First-principles data

Ni6 Pd1 W1 [P4/mmm, no. 123], V_Ni⁰ defect (next to 8 Ni and 4 Pd), 32-atom supercell; r2SCAN (remark: doubtful); total magnetic moment per cell: 2.371 Bohr magnetons
Cd1 Mg1 O4 Zn2 [Cmmm, no. 65], N_O defect (next to 2 Cd, 2 Mg and 2 Zn), 1 out of 16; r2SCAN; total magnetic moment per cell: 1 Bohr magnetons; max. atomic spin moment m_s: 0.595 Bohr magnetons
Cs2 F6 K1 Mo1 [Fm3̄m, no. 225], Csᵢ⁰ defect, 30-atom supercell; PBEsol; total magnetic moment per cell: 8 Bohr magnetons; max. atomic spin moment m_s: 1.860 Bohr magnetons
MnPd7 [Fm-3m], neutral Pd vacancy (next to 12 Pd), 32-atom cell; PBEsol (remark: not the ground state; doubtful); total magnetic moment per cell: 21.9 Bohr magnetons
Cd1 Mg1 Te4 Zn2 [I4̄, no. 82], vanadium dopant on a Zn site (site 1 of 2), 1 out of 8; PBEsol; total magnetic moment per cell: 3 Bohr magnetons; max. atomic spin moment m_s: 2.501 Bohr magnetons
O4 Ta1 V1 [I4₁md, no. 109], Zr_Ta defect, 1 out of 6; TASK; total magnetic moment per cell: 11 Bohr magnetons; max. atomic spin moment m_s: 1.981 Bohr magnetons
X1-Lu₂SiO₅, Mn_Si defect, 1 out of 4; r²SCAN+rVV10; total magnetic moment per cell: 3 Bohr magnetons; max. atomic spin moment m_s: 2.380 Bohr magnetons
As1 B1 O5 Pb1 [P3₁, no. 144], Bᵢ⁰ defect, 24-atom supercell; PBEsol; total magnetic moment per cell: 1 Bohr magnetons; max. atomic spin moment m_s: 0.259 Bohr magnetons